Computed values

compound, functional, interface distance d_int [angstrom]
Pt(111) deposited on B-terminated TiB2(0001), r2SCAN+rVV10, 2.05
Co(0001) deposited on α-silicon nitride-type Si3N4(10−10), r2SCAN+rVV10, 1.76
Ni(001) deposited on rock salt-type TaN(110), r2SCAN+rVV10, 1.94
Ni(111) deposited on Y2SiO5(001), r2SCAN+rVV10, 2.00
Zn(0001) on SrMoO4(001) (scheelite structure), r2SCAN+rVV10, 2.62
Au(111) deposited on Ta2O5(110), r2SCAN+rVV10, 2.33
Pd(001) deposited on Hf-terminated SrHfO3(101), r2SCAN+rVV10, 2.10
Ir(001) deposited on brookite-type TiO2(001), r2SCAN+rVV10, 1.81
Rh(001) deposited on VB(101), r2SCAN+rVV10, 1.39
TiAl(101) deposited on polar orthorhombic hafnia-type HfO2(210), r2SCAN+rVV10, 1.91
Zn(0001) deposited on ZrSiO4(100), r2SCAN+rVV10, 2.42
Re(0001) on Mo2C(101) (ζ-Fe2N structure), r2SCAN+rVV10, 1.94